Calculated properties

K<sub>2</sub>YBiS<sub>4</sub> (P2/m) was studied in PET-OMAD-S (machine-learned potential), where its lowest q = 0 optical phonon frequency ν<sub>opt</sub> (minus sign if imaginary) equals 60.61 cm^-1.
Within PET-OMat-S (machine-learned potential), La3AlC (Pm-3m) is found to have a lowest q = 0 optical phonon frequency ν<sub>opt</sub> (minus sign if imaginary) of -135.2 cm^-1.
CsBa<sub>2</sub>O<sub>6</sub>At (R-3) (on the lattice of RbBa2O6At) was studied in PET-MAD-S 1.6 (machine-learned potential), where its lowest q = 0 optical phonon frequency ν<sub>opt</sub> (minus sign if imaginary) equals 65.13 cm^-1.
Within r2SCAN, Mg<sub>2</sub>AsN<sub>3</sub> (Cmc2<sub>1</sub>) is found to have a lowest q = 0 optical phonon frequency ν<sub>opt</sub> (minus sign if imaginary) of 189.9 cm^-1, a lattice thermal conductivity (κ<sub>xx</sub> + κ<sub>yy</sub> + κ<sub>zz</sub>)/3 at 300 K of 42.11 W/m·K and a direction-averaged lattice contribution to the thermal conductivity at 300 K with every element isotopically pure of 43.40 W/m·K.
Within HSE12s, Rb2KAu3Bi2 (R-3m) is found to have a lowest q = 0 optical phonon frequency ν<sub>opt</sub> (minus sign if imaginary) of 13.69 cm^-1.
Within PBEsol+D3, Cd<sub>2</sub>AsI (I-42d) is found to have a lowest q = 0 optical phonon frequency ν<sub>opt</sub> (minus sign if imaginary) of 12.41 cm^-1.
InGaAsBi (P3m1) was studied in HSE06, where its lowest q = 0 optical phonon frequency ν<sub>opt</sub> (minus sign if imaginary) equals 35.45 cm^-1.
MgVAsO<sub>2</sub>F<sub>8</sub> (Cm) was studied in rVV10, where its lowest q = 0 optical phonon frequency ν<sub>opt</sub> (minus sign if imaginary) equals 32.86 cm^-1.
Within PBEsol, MgAs<sub>2</sub> (I4<sub>1</sub>22) (+5.4% shear strain between [110] and [001]) is found to have a lowest q = 0 optical phonon frequency ν<sub>opt</sub> (minus sign if imaginary) of 73.06 cm^-1, a lattice thermal conductivity (κ<sub>xx</sub> + κ<sub>yy</sub> + κ<sub>zz</sub>)/3 at 300 K of 3.834 W/m·K, a lattice thermal conductivity perpendicular to the c axis at 300 K of 3.207 W/m·K, a κ<sub>ph</sub> ∥ c at 300 K of 5.088 W/m·K and a direction-averaged lattice contribution to the thermal conductivity at 300 K with every element isotopically pure of 3.856 W/m·K.
Within MACE-MPA-0 (machine-learned potential), Y<sub>3</sub>SbSe<sub>2</sub> (Immm) (on the lattice of Y3SbTe2) is found to have a lowest q = 0 optical phonon frequency ν<sub>opt</sub> (minus sign if imaginary) of 40.66 cm^-1.
Within LDA, SrBaPCl (P3m1) is found to have a lowest q = 0 optical phonon frequency ν<sub>opt</sub> (minus sign if imaginary) of 78.25 cm^-1.
Within PET-OMat-S (machine-learned potential), CdNbCu<sub>4</sub> (F-43m) is found to have a lowest q = 0 optical phonon frequency ν<sub>opt</sub> (minus sign if imaginary) of 89.16 cm^-1.
Within LDA, SnFBr (C2/m) is found to have a lowest q = 0 optical phonon frequency ν<sub>opt</sub> (minus sign if imaginary) of 29.71 cm^-1.
reidite (ZrSiO<sub>4</sub>) (I4<sub>1</sub>/a) (+0.8% biaxial strain in the (001) plane) was studied in r2SCAN, where its lowest q = 0 optical phonon frequency ν<sub>opt</sub> (minus sign if imaginary) equals 198.8 cm^-1.
Cu2O (Pn-3m) (+3% shear strain between [110] and [001]) was studied in rigid-ion Morse (force field), where its lowest q = 0 optical phonon frequency ν<sub>opt</sub> (minus sign if imaginary) equals -37.69 cm^-1.
Within r2SCAN, La<sub>2</sub>S<sub>3</sub> (C2/m) is found to have a lowest q = 0 optical phonon frequency ν<sub>opt</sub> (minus sign if imaginary) of 44.81 cm^-1.
MgHf<sub>2</sub>Pt<sub>2</sub> (Immm) was studied in PET-OMat-S (machine-learned potential), where its lowest q = 0 optical phonon frequency ν<sub>opt</sub> (minus sign if imaginary) equals 77.19 cm^-1.
Within r2SCAN+D4, wurtzite ZnSe (P63mc) (-3% biaxial strain in the (10-10) plane) is found to have a lowest q = 0 optical phonon frequency ν<sub>opt</sub> (minus sign if imaginary) of 47.85 cm^-1, a relative permittivity ε<sub>r</sub> (electronic contribution, averaged over directions) of 6.293 and a direction-averaged n(0) of 2.509. Measurements on unstrained ZnSe (F-43m) find a refractive index of 2.4 (mean value). Measurements on unstrained ZnSe (phase not stated) find an electronic permittivity of 5.9 (optical dielectric constant).
Within PBEsol, HfThCl<sub>8</sub> (I-4m2) (+1.5% biaxial strain in the (110) plane) is found to have a lowest q = 0 optical phonon frequency ν<sub>opt</sub> (minus sign if imaginary) of 34.60 cm^-1, a relative permittivity ε<sub>r</sub> (electronic contribution, averaged over directions) of 4.179 and a direction-averaged n(0) of 2.044.
Within PBEsol, B2PSb (P-4m2) is found to have a lowest q = 0 optical phonon frequency ν<sub>opt</sub> (minus sign if imaginary) of 202.9 cm^-1.
Within optB88-vdW, YZrBi (P4/nmm) is found to have a lowest q = 0 optical phonon frequency ν<sub>opt</sub> (minus sign if imaginary) of 60.32 cm^-1.
Ba4ZnCuO6 (C2/m) was studied in PBEsol, where its lowest q = 0 optical phonon frequency ν<sub>opt</sub> (minus sign if imaginary) equals 72.09 cm^-1.
Within PET-MAD-S 1.6 (machine-learned potential), Cd<sub>4</sub>HgSSe<sub>4</sub> (R3m) (+1.6% biaxial strain in the (0001) plane) is found to have a lowest q = 0 optical phonon frequency ν<sub>opt</sub> (minus sign if imaginary) of 18.92 cm^-1.
InAl<sub>7</sub>N<sub>5</sub>AsP<sub>2</sub> (Pm) (+2% uniaxial strain along [010], other dimensions held) was studied in PBEsol, where its lowest q = 0 optical phonon frequency ν<sub>opt</sub> (minus sign if imaginary) equals 71.26 cm^-1.
Within optB88-vdW, Sr<sub>2</sub>PtAl (R3m) is found to have a lowest q = 0 optical phonon frequency ν<sub>opt</sub> (minus sign if imaginary) of 71.39 cm^-1.
InGaBP<sub>3</sub> (Cm) was studied in r2SCAN, where its lowest q = 0 optical phonon frequency ν<sub>opt</sub> (minus sign if imaginary) equals 85.70 cm^-1, its lattice thermal conductivity (κ<sub>xx</sub> + κ<sub>yy</sub> + κ<sub>zz</sub>)/3 at 300 K equals 26.18 W/m·K and its direction-averaged lattice contribution to the thermal conductivity at 300 K with every element isotopically pure equals 26.69 W/m·K.
InGaAl2Sb4 (Pmm2) was studied in PBEsol, where its lowest q = 0 optical phonon frequency ν<sub>opt</sub> (minus sign if imaginary) equals 41.89 cm^-1, its lattice thermal conductivity (κ<sub>xx</sub> + κ<sub>yy</sub> + κ<sub>zz</sub>)/3 at 300 K equals 15.36 W/m·K and its direction-averaged lattice contribution to the thermal conductivity at 300 K with every element isotopically pure equals 15.49 W/m·K.
Within PBEsol, Ni<sub>2</sub>CuAl<sub>3</sub> (Cmmm) is found to have a lowest q = 0 optical phonon frequency ν<sub>opt</sub> (minus sign if imaginary) of 79.28 cm^-1.
Within PET-MAD-S 1.6+D3(BJ) (machine-learned potential), InAl<sub>4</sub>As<sub>4</sub>Bi (R3m) is found to have a lowest q = 0 optical phonon frequency ν<sub>opt</sub> (minus sign if imaginary) of 35.59 cm^-1, a lattice thermal conductivity (κ<sub>xx</sub> + κ<sub>yy</sub> + κ<sub>zz</sub>)/3 at 300 K of 19.00 W/m·K, a lattice thermal conductivity perpendicular to the c axis at 300 K of 23.80 W/m·K, a κ<sub>ph</sub> ∥ c at 300 K of 9.375 W/m·K and a direction-averaged lattice contribution to the thermal conductivity at 300 K with every element isotopically pure of 19.01 W/m·K.
Within r2SCAN, Ra<sub>2</sub>ZnTeO<sub>6</sub> (Fm-3m) is found to have a lowest q = 0 optical phonon frequency ν<sub>opt</sub> (minus sign if imaginary) of 103.7 cm^-1.
BaLa<sub>2</sub>SnO<sub>6</sub> (R3) (on the lattice of SrLa2SnO6) was studied in MACE-MPA-0 (machine-learned potential), where its lowest q = 0 optical phonon frequency ν<sub>opt</sub> (minus sign if imaginary) equals 94.16 cm^-1.
GaAl<sub>2</sub>As<sub>2</sub>Sb (Imm2) (+3.6% biaxial strain in the (010) plane) was studied in PBEsol, where its lowest q = 0 optical phonon frequency ν<sub>opt</sub> (minus sign if imaginary) equals 70.17 cm^-1, its lattice thermal conductivity (κ<sub>xx</sub> + κ<sub>yy</sub> + κ<sub>zz</sub>)/3 at 300 K equals 22.83 W/m·K and its direction-averaged lattice contribution to the thermal conductivity at 300 K with every element isotopically pure equals 23.14 W/m·K.